First-principles data

formula & space group & method & result \\
\hline
orthorhombic La3HfN4 & Pmn21, orthorhombic & DFT-r2SCAN & Hf–N nearest-neighbor distance 2.04 Å; La–N nearest-neighbor distance 2.33 Å \\
C9H9ClO3 & P21 & r2SCAN+rVV10 & H–O nearest-neighbor distance 1.01 Å; C–H nearest-neighbor distance 1.08 Å; C–O nearest-neighbor distance 1.23 Å; shortest C–C distance 1.38 Å; C–Cl nearest-neighbor distance 1.74 Å \\
orthorhombic La3Al4Si4 & Immm, orthorhombic & DFT-r2SCAN & shortest Si–Si distance 2.40 Å; Al–Si nearest-neighbor distance 2.44 Å; La–Si nearest-neighbor distance 3.26 Å; La–Al nearest-neighbor distance 3.27 Å \\
monoclinic Li4HfRuO6 & C2, monoclinic & DFT-r2SCAN & Ru–O nearest-neighbor distance 1.99 Å; Li–O nearest-neighbor distance 2.04 Å; Hf–O nearest-neighbor distance 2.07 Å \\
cubic CrZn6 & Fm-3m, cubic & DFT-r2SCAN & Cr–Zn nearest-neighbor distance 2.66 Å \\
tetragonal Sc4AlGe7 & I-4m2, tetragonal & DFT-r2SCAN & shortest Ge–Ge distance 2.59 Å; Al–Ge nearest-neighbor distance 2.71 Å; Sc–Ge nearest-neighbor distance 2.76 Å \\
monoclinic SrLaCuGaO5 & Cc, monoclinic & DFT-r2SCAN & Ga–O nearest-neighbor distance 1.81 Å; Cu–O nearest-neighbor distance 1.93 Å; La–O nearest-neighbor distance 2.46 Å; Sr–O nearest-neighbor distance 2.53 Å \\
tetragonal Ca3HfPd4 & P4/mmm, tetragonal & DFT-r2SCAN & Hf–Pd nearest-neighbor distance 2.80 Å; Ca–Pd nearest-neighbor distance 3.01 Å \\
monoclinic PdSnS3 & C2/m, monoclinic & r2SCAN+rVV10 & Pd–S nearest-neighbor distance 2.35 Å; Sn–S nearest-neighbor distance 2.39 Å \\
tetragonal Ca5Zn4Sn & P4/mmm, tetragonal & DFT-r2SCAN & Ca–Zn nearest-neighbor distance 3.13 Å; Ca–Sn nearest-neighbor distance 3.32 Å \\
monoclinic Y3HfSb4 & P2/c, monoclinic & r2SCAN+rVV10 & Hf–Sb nearest-neighbor distance 2.95 Å; Y–Sb nearest-neighbor distance 3.03 Å \\
rhombohedral RbTl2VI6 & R3, rhombohedral & r2SCAN+U+rVV10 & V–I nearest-neighbor distance 2.79 Å; Tl–I nearest-neighbor distance 3.44 Å; Rb–I nearest-neighbor distance 3.48 Å \\
monoclinic C10H6Cu3N16O4 & P21/c, monoclinic & r2SCAN+rVV10 & C–H nearest-neighbor distance 1.08 Å; shortest N–N distance 1.15 Å; C–O nearest-neighbor distance 1.24 Å; C–N nearest-neighbor distance 1.33 Å; Cu–N nearest-neighbor distance 1.94 Å \\
C15 PrPt2 & - & DFT-r2SCAN & shortest Pt–Pt distance 2.75 Å; Pr–Pt nearest-neighbor distance 3.23 Å \\
SrPtGaGe2 & I-4m2 & DFT-r2SCAN & Ga–Ge nearest-neighbor distance 2.57 Å; Pt–Ge nearest-neighbor distance 2.57 Å; Sr–Ge nearest-neighbor distance 3.34 Å \\
rhombohedral LaRuIr2Ga4 & R-3m, rhombohedral & DFT-r2SCAN & Ru–Ga nearest-neighbor distance 2.51 Å; Ir–Ga nearest-neighbor distance 2.54 Å; La–Ga nearest-neighbor distance 3.12 Å \\
monoclinic Th4GeAsS2 & P2/m, monoclinic & r2SCAN+rVV10 & Th–S nearest-neighbor distance 2.89 Å; Th–Ge nearest-neighbor distance 2.96 Å; Th–As nearest-neighbor distance 2.98 Å \\
hexagonal V2Ag3Sb4 & P63/mmc, hexagonal & DFT-r2SCAN & V–Sb nearest-neighbor distance 2.74 Å; shortest Ag–Ag distance 2.80 Å \\
rhombohedral RbK2Rh3F12 & R-3m, rhombohedral & DFT-r2SCAN & Rh–F nearest-neighbor distance 1.96 Å; K–F nearest-neighbor distance 2.56 Å; Rb–F nearest-neighbor distance 2.76 Å \\
monoclinic SrNbSi2O7 & C2, monoclinic & DFT-r2SCAN & Si–O nearest-neighbor distance 1.60 Å; Nb–O nearest-neighbor distance 1.96 Å; Sr–O nearest-neighbor distance 2.40 Å \\
orthorhombic barium bismuth tantalate & Cmc21, orthorhombic & DFT-r2SCAN & Ta–O nearest-neighbor distance 1.87 Å; Bi–O nearest-neighbor distance 2.16 Å; Ba–O nearest-neighbor distance 2.78 Å \\
CsCaPmBr6 & P-31c & r2SCAN+rVV10 & Pm–Br nearest-neighbor distance 2.87 Å; Ca–Br nearest-neighbor distance 2.89 Å; Cs–Br nearest-neighbor distance 3.56 Å \\
La2Mn2O3Se2 & I4/mmm & DFT-r2SCAN & Mn–O nearest-neighbor distance 2.05 Å; La–O nearest-neighbor distance 2.39 Å; Mn–Se nearest-neighbor distance 2.80 Å \\
triclinic C16H6F10N2 & P-1, triclinic & r2SCAN+rVV10 & C–H nearest-neighbor distance 1.09 Å; C–N nearest-neighbor distance 1.28 Å; C–F nearest-neighbor distance 1.33 Å \\
hexagonal Hf2ZrB6 & P6/mmm, hexagonal & DFT-r2SCAN & shortest B–B distance 1.82 Å; Hf–B nearest-neighbor distance 2.51 Å; Zr–B nearest-neighbor distance 2.55 Å \\
triclinic CuC10O2N2H8S2 & P-1, triclinic & r2SCAN+rVV10 & H–C nearest-neighbor distance 1.08 Å; N–O nearest-neighbor distance 1.33 Å; N–C nearest-neighbor distance 1.35 Å; C–S nearest-neighbor distance 1.71 Å; Cu–O nearest-neighbor distance 1.94 Å \\
trigonal Ba3BiSc2O9 & P-3m1, trigonal & DFT-r2SCAN & Bi–O nearest-neighbor distance 2.09 Å; Sc–O nearest-neighbor distance 2.09 Å; Ba–O nearest-neighbor distance 2.94 Å \\
Cs2NaPa3S8 & R3m & r2SCAN+rVV10 & Pa–S nearest-neighbor distance 2.68 Å; Na–S nearest-neighbor distance 2.82 Å; Cs–S nearest-neighbor distance 3.32 Å \\
orthorhombic MnFeGa & Pnma, orthorhombic & DFT-r2SCAN & Fe–Ga nearest-neighbor distance 2.48 Å; Mn–Ga nearest-neighbor distance 2.54 Å \\
orthorhombic Na2MnCl4 & Cmmm, orthorhombic & r2SCAN+U+rVV10 & Mn–Cl nearest-neighbor distance 2.54 Å; Na–Cl nearest-neighbor distance 2.75 Å \\
tetragonal Sc5Co2Au & I4/mcm, tetragonal & DFT-r2SCAN & shortest Co–Co distance 2.33 Å; Sc–Co nearest-neighbor distance 2.68 Å; Sc–Au nearest-neighbor distance 2.92 Å \\
orthorhombic Ti3Ni2Ir & Cmmm, orthorhombic & DFT-r2SCAN & Ti–Ni nearest-neighbor distance 2.46 Å; Ti–Ir nearest-neighbor distance 2.60 Å \\